Simulation summary

| Compound | Symmetry | Functional | Result |
|---|---|---|---|
| Mn2Sn(PO4)3 | R-3c | r²SCAN+U | cell volume per atom 12.4 Å3/atom |
| MoNaSbO5 | P2_1/c, no. 14 | r²SCAN + spin-orbit coupling | r2SCAN band gap with spin-orbit coupling 3.58 eV |
| VGaAl2 | I4/mmm | r2SCAN | mean Bader charge on vanadium atoms 0.30 e; mean Bader charge on gallium atoms -0.82 e; mean Bader charge on aluminum atoms 0.26 e |
| YSrRbCl6 | P-31c, no. 163 | r²SCAN+rVV10 | magnitude of e²qQ/h at the Sr site 16.7 MHz; highest nuclear quadrupole resonance frequency of strontium 2.79 MHz; EFG tensor eigenvalue Vzz for Y 0.25 ×10²¹ V/m²; yttrium electric field gradient (EFG) asymmetry parameter 0.00; EFG tensor eigenvalue Vzz for Cl 3.09 ×10²¹ V/m²; chlorine electric field gradient (EFG) asymmetry parameter 0.83 |
| CuErBaTe2Se | Cmcm, no. 63 | r²SCAN+rVV10 | mh* along a 0.28 m_e; hole eff. mass (b direction) 0.71 m_e; c-axis hole mass mh,c 1.3 m_e |
| CaReN2 | P4/mmm | r2SCAN | reflectance at a wavelength of 450 nm 55 %; reflectance at a wavelength of 550 nm 54 %; reflectance at a wavelength of 633 nm 48 %; reflectance at a wavelength of 650 nm 48 % |
| AuPt3Mg4 | P4/mmm, no. 123 | r2SCAN | shortest Mg–Pt bond length 2.72 angstrom; shortest Mg–Au bond length 2.85 angstrom |
| Ga9InY2 | P4/mmm, no. 123 | r2SCAN | ħω_p 5.86 eV; rms band velocity at the Fermi level 7.93 ×10⁵ m/s; ρλ 12.0 ×10⁻¹⁶ Ω m²; lowest Drude plasma frequency 5.13 eV; largest principal value of ωp 6.20 eV; figure of merit ρλ along the optimal transport axis 11.0 ×10⁻¹⁶ Ω m² |
| U2KSe6 | Immm, no. 71 | r²SCAN+rVV10 | EFG tensor eigenvalue Vzz for K -0.63 ×10²¹ V/m²; potassium electric field gradient (EFG) asymmetry parameter 0.96; magnitude of e²qQ/h at the K site 0.913 MHz; highest nuclear quadrupole resonance frequency of potassium 0.522 MHz |
| Co5La12Ge | Immm, no. 71 | r2SCAN | EFG tensor eigenvalue Vzz for Ge 3.82 ×10²¹ V/m²; germanium electric field gradient (EFG) asymmetry parameter 0.23; magnitude of e²qQ/h at the Ge site 18.1 MHz; highest nuclear quadrupole resonance frequency of germanium 3.00 MHz |
| Co8Fe | I4/mmm, no. 139 | r2SCAN | mean Bader charge on iron atoms 0.28 e; mean Bader charge on cobalt atoms -0.03 e |
| SnBa5I4 | I4/m, no. 87 | r²SCAN+rVV10 | CIELAB lightness 54; CIE 1976 a* coordinate 3; CIELAB b* 4; chroma in the CIE L*a*b* colour space 5 |